DFT results

HSE06 hybrid DFT run on CuLiS3Zr (Cm, no. 8) finished: theoretical VBM–CBM gap = 1.79 eV
HSE06 hybrid DFT run on KNaO (P-62m) finished: theoretical VBM–CBM gap = 3.38 eV
r2SCAN meta-GGA run on GaLa3O6 (Cmc21, no. 36) finished: theoretical VBM–CBM gap = 4.45 eV
HSE06 hybrid DFT run on Hg4As2ICl (Pmma) finished: theoretical VBM–CBM gap = 1.17 eV
r2SCAN meta-GGA run on barite-type rubidium perchlorate finished: theoretical VBM–CBM gap = 6.64 eV
HSE06 hybrid DFT run on AgLuS2 (I41md, no. 109) finished: theoretical VBM–CBM gap = 1.89 eV
HSE06 hybrid DFT run on Br4TeW (I4, no. 79) finished: theoretical VBM–CBM gap = 1.84 eV
DD-r²SCANH with spin-orbit coupling run on rock salt barium oxide finished: theoretical VBM–CBM gap = 4.29 eV [measured: band gap = 3.8 eV (cubic, 300 K)]
DD-RSH-CAM run on H4Li2Mg (I4/mmm, no. 139) finished: theoretical VBM–CBM gap = 5.86 eV
HSE06 hybrid DFT run on Br4CuGa (P-42c, no. 112) finished: theoretical VBM–CBM gap = 3.31 eV
r²SCAN+rVV10 run on I3InTl2 (Cmmm, no. 65) finished: theoretical VBM–CBM gap = 0.97 eV
r²SCAN+rVV10 run on BCsOS (R3m, no. 160) finished: theoretical VBM–CBM gap = 2.41 eV